a 1,3-cyclohexadiene molecule adsorbed on the (10-15) surface of ruthenium (chd: 1,3-cyclohexadiene) was studied in r2SCAN+rVV10//rev-vdW-DF2 (remark: the same calculation in rev-vdW-DF2 missed its lab check), where its adsorbate binding energy (negative = attractive) equals -3.44 eV and its formation energy (reference species: CH4(g), H2(g)) equals 3.96 eV. Within ωB97M-V//r2SCAN+rVV10, HfF4 adsorbed on β-Si3N4(0001) with 6.0 NH2 and 6.0 NH per nm² (coverage 0.67 per nm², intact) (remark: not checked against measurements) is found to have an electronic adsorption energy ΔE_ads, exothermic negative of -1.61 eV. Within r2SCAN+rVV10, ZrCl4 adsorbed on fluorinated bixbyite In2O3(111) with 3.4 bridging F per nm² (undissociated, 0.56 molecules/nm²) (remark: not checked against measurements; a bond of the surface opens) is found to have an electronic adsorption energy ΔE_ads, exothermic negative of -2.71 eV. EtOH adsorbed on bare AlN(10-10) (coverage 1.08 per nm², intact) was studied in rev-vdW-DF2//r2SCAN+rVV10 (remark: not checked against measurements; at best metastable, as a reacted form is lower in r2SCAN+rVV10), where its electronic adsorption energy ΔE_ads, exothermic negative equals -1.59 eV. MeOH adsorbed on GaN(0001), with OH on three in four of the top Ga atoms and H2O on the rest (undissociated, 0.95 molecules/nm²) was studied in HSE06-D3//r2SCAN+rVV10 (remark: not checked against measurements; the slab has an unscreened polarization field; the surface is metastable, as it has a lower form), where its electronic adsorption energy ΔE_ads, exothermic negative equals -0.79 eV. Within r2SCAN+rVV10//rev-vdW-DF2, the CoH(PF3)4 adsorbate on the Al/Co-terminated CoAl(110) facet (remark: the same calculation in rev-vdW-DF2 missed its lab check; the slab's lower magnetic state isn't used) is found to have an adsorbate binding energy (negative = attractive) of -0.62 eV and a formation energy relative to Co(s), HF(g), PH3(g) and H2(g) of -9.05 eV. N2H4 on fully dehydroxylated α-quartz SiO2(0001), closed by siloxane bridges (undissociated, 0.70 molecules/nm²) was studied in RPBE-D3//r2SCAN+rVV10 (remark: not checked against measurements), where its electronic adsorption energy ΔE_ads, exothermic negative equals -0.26 eV. iPrOH adsorbed on amorphous Al2O3 with 7.2 OH per nm² (coverage 0.90 per nm², intact) was studied in ωB97M-V//r2SCAN+rVV10 (remark: not checked against measurements; one small patch, and a learned potential made the glass; the surface is metastable, as it has a lower form), where its electronic adsorption energy ΔE_ads, exothermic negative equals -1.27 eV. Within r2SCAN+rVV10//rev-vdW-DF2, SiHF3/Ir(111) (remark: the same calculation in rev-vdW-DF2 missed its lab check) is found to have an adsorbate binding energy (negative = attractive) of -0.33 eV and an E_form (ref. HF(g), SiH4(g), H2(g)) of -4.49 eV. SiH2I2 adsorbed on the clean anatase TiO2(101) surface (undissociated, 0.86 molecules/nm²) was studied in RPBE-D3//r2SCAN+rVV10 (remark: not checked against measurements; at best metastable, as a reacted form is lower in r2SCAN+rVV10), where its electronic adsorption energy ΔE_ads, exothermic negative equals -0.76 eV. 1,2,4-triazole adsorbed on Co(0001), with a full layer of H in fcc hollows (undissociated, 1.19 molecules/nm²) was studied in rev-vdW-DF2 (remark: not checked against measurements), where its electronic adsorption energy ΔE_ads, exothermic negative equals -0.36 eV. SiHCl3(ads) on Si-terminated MoSi2(112), tetragonal phase was studied in r2SCAN+rVV10//rev-vdW-DF2 (remark: the same calculation in rev-vdW-DF2 missed its lab check), where its adsorbate binding energy (negative = attractive) equals -0.41 eV and its E_form (ref. HCl(g), SiH4(g), H2(g)) equals -2.95 eV. Within ωB97M-V//r2SCAN+rVV10, NH2 adsorbed on the hydroxylated (-111) surface of monoclinic HfO2 carrying 2.3 terminal OH, 2.3 bridging OH and 2.3 H2O per nm² (undissociated, 0.76 molecules/nm²) (remark: not checked against measurements) is found to have an electronic adsorption energy ΔE_ads, exothermic negative of -0.93 eV. Within ωB97M-V//r2SCAN+rVV10, CoCp(CO)2 adsorbed on bare monoclinic ZrO2(-111) (undissociated, 0.75 molecules/nm²) (remark: not checked against measurements) is found to have an electronic adsorption energy ΔE_ads, exothermic negative of -1.44 eV. HCl adsorbed on the Cl-precovered (8.5 nm⁻²), Co/Si-terminated CoSi(100) surface (A = 1.17 nm²) was studied in r2SCAN+rVV10//rev-vdW-DF2 (remark: the same calculation in rev-vdW-DF2 missed its lab check on clean surfaces; the surface itself rearranges; the slab's lower magnetic state isn't used), where its adsorbate binding energy (negative = attractive) equals -0.23 eV. SiPh(OMe)3 adsorbed on amorphous Si2N2O with 1.7 NH2, 3.4 OH and 3.4 NH per nm² (coverage 0.85 per nm², intact) was studied in HSE06-D3//r2SCAN+rVV10 (remark: not checked against measurements; one small patch, and a learned potential made the glass; the surface is metastable, as it has a lower form), where its electronic adsorption energy ΔE_ads, exothermic negative equals -1.12 eV. BCl3 adsorbed on fluorinated bixbyite Y2O3(111), with 3.1 bridging F per nm² (coverage 0.52 per nm², intact) was studied in HSE06-D3//r2SCAN+rVV10 (remark: not checked against measurements), where its electronic adsorption energy ΔE_ads, exothermic negative equals -3.24 eV. Within r2SCAN+rVV10//rev-vdW-DF2, Ni(tmeda)Cl2 adsorbed on Si-terminated NiSi2(111) (tmeda: tetramethylethylenediamine) (remark: the same calculation in rev-vdW-DF2 missed its lab check; may be bound too weakly, as this method favours another spin; some starts fell apart, so it may be short-lived) is found to have an adsorbate binding energy (negative = attractive) of -1.36 eV and an energy of formation from Ni(s), CH4(g), NH3(g), HCl(g) and H2(g) of 3.71 eV. Within HSE06-D3//r2SCAN+rVV10, benzotriazole adsorbed on a free monolayer of MoS2 (undissociated, 0.72 molecules/nm²) (remark: not checked against measurements) is found to have an electronic adsorption energy ΔE_ads, exothermic negative of -0.85 eV. the TiCl4/β-Ga2O3(010) adsorption system, bare surface (undissociated, 0.73 molecules/nm²) was studied in rev-vdW-DF2//r2SCAN+rVV10 (remark: not checked against measurements; partly dissociated, with a bond stretched by over 18%; the surface is metastable, as it has a lower form; a bond of the surface opens), where its electronic adsorption energy ΔE_ads, exothermic negative equals -2.91 eV. SnMe(NMe2)3 adsorbed on bare Cu(111) (undissociated, 0.67 molecules/nm²) was studied in vdW-DF2 (remark: the same calculation in r2SCAN+rVV10 missed its lab check; at best metastable, as a reacted form is lower in r2SCAN+rVV10), where its electronic adsorption energy ΔE_ads, exothermic negative equals -1.42 eV. MeOH adsorbed on Si(111), with one H on each top Si atom (undissociated, 0.87 molecules/nm²) was studied in CCSD(T)-corrected RPA+rSE//r2SCAN+rVV10 (remark: not checked against measurements), where its electronic adsorption energy ΔE_ads, exothermic negative equals -0.17 eV. Within RPBE-D3//r2SCAN+rVV10, Si2Cl6 adsorbed on the clean, buckled-dimer Ge(100)-p(2×2) surface (undissociated, 0.78 molecules/nm²) (remark: the same calculation in r2SCAN+rVV10 missed its lab check; at best metastable, as a reacted form is lower in r2SCAN+rVV10) is found to have an electronic adsorption energy ΔE_ads, exothermic negative of -0.40 eV. Within RPBE, TiN(111) with a full layer of O in place of the next N layer, with adsorbed H2O2 (undissociated, 1.08 molecules/nm²) (remark: not checked against measurements; an idealized termination; at best metastable, as a reacted form is lower in r2SCAN+rVV10) is found to have an electronic adsorption energy ΔE_ads, exothermic negative of -0.04 eV.